Calculated properties

NbV<sub>5</sub>Fe<sub>6</sub> intermetallic (#65) was studied in r²SCAN, where its plasma frequency equals 4.11 eV, its rms Fermi velocity equals 3.19 ×10⁵ m/s, its resistivity times mean free path equals 10.1 ×10⁻¹⁶ Ω m², its lowest plasma frequency equals 3.99 eV, its highest plasma frequency equals 4.33 eV and its resistivity times mean free path along best axis equals 9.45 ×10⁻¹⁶ Ω m².
Co<sub>3</sub>RuIr<sub>4</sub> intermetallic (#123) was studied in r²SCAN, where its plasma frequency equals 5.97 eV, its rms Fermi velocity equals 4.18 ×10⁵ m/s, its resistivity times mean free path equals 6.54 ×10⁻¹⁶ Ω m², its lowest plasma frequency equals 4.20 eV, its highest plasma frequency equals 6.68 eV and its resistivity times mean free path along best axis equals 5.16 ×10⁻¹⁶ Ω m².
Zr<sub>4</sub>MoAu<sub>3</sub> intermetallic (#123) was studied in r²SCAN, where its plasma frequency equals 3.55 eV, its rms Fermi velocity equals 3.30 ×10⁵ m/s, its resistivity times mean free path equals 13.8 ×10⁻¹⁶ Ω m², its lowest plasma frequency equals 2.90 eV, its highest plasma frequency equals 3.84 eV and its resistivity times mean free path along best axis equals 12.0 ×10⁻¹⁶ Ω m².
IrPdAl<sub>4</sub> intermetallic (#12) was studied in r²SCAN, where its plasma frequency equals 4.21 eV, its rms Fermi velocity equals 7.13 ×10⁵ m/s, its resistivity times mean free path equals 20.6 ×10⁻¹⁶ Ω m², its lowest plasma frequency equals 3.39 eV, its highest plasma frequency equals 5.22 eV and its resistivity times mean free path along best axis equals 14.6 ×10⁻¹⁶ Ω m².
BaSrMgAl intermetallic (#216) was studied in r²SCAN, where its plasma frequency equals 3.67 eV, its rms Fermi velocity equals 4.33 ×10⁵ m/s and its resistivity times mean free path equals 17.6 ×10⁻¹⁶ Ω m².
Ta<sub>2</sub>VMo<sub>6</sub> intermetallic (#12) was studied in r²SCAN, where its plasma frequency equals 6.00 eV, its rms Fermi velocity equals 6.95 ×10⁵ m/s, its resistivity times mean free path equals 10.2 ×10⁻¹⁶ Ω m², its lowest plasma frequency equals 5.75 eV, its highest plasma frequency equals 6.43 eV and its resistivity times mean free path along best axis equals 9.01 ×10⁻¹⁶ Ω m².
silver copper tin selenide (AgCuSn<sub>2</sub>Se<sub>4</sub>) (#42) was studied in r2SCAN+rVV10, where its plasma frequency equals 2.97 eV, its rms Fermi velocity equals 6.71 ×10⁵ m/s, its resistivity times mean free path equals 43.8 ×10⁻¹⁶ Ω m², its lowest plasma frequency equals 1.28 eV, its highest plasma frequency equals 4.74 eV and its resistivity times mean free path along best axis equals 20.6 ×10⁻¹⁶ Ω m².
Within r²SCAN, PuSi (plutonium monosilicide) (#62) is found to have a plasma frequency of 1.85 eV, a rms Fermi velocity of 2.82 ×10⁵ m/s, a resistivity times mean free path of 45.4 ×10⁻¹⁶ Ω m², a lowest plasma frequency of 1.75 eV, a highest plasma frequency of 2.01 eV and a resistivity times mean free path along best axis of 45.1 ×10⁻¹⁶ Ω m².